Computed values

According to r2SCAN+rVV10, the ligand transfer F* + AlCl3 → Cl* + AlFCl2, which hands Cl to a top Al atom (originally bonded to 2 O and 2 F) on fluorinated α-phase Al$_2$O$_3$(0001) with 10.2 F per square nanometre (1.37 nm² cell) (remark: the starting site has a lower form) has a length of the newly formed Cl-Al bond in the product of 2.06 Å.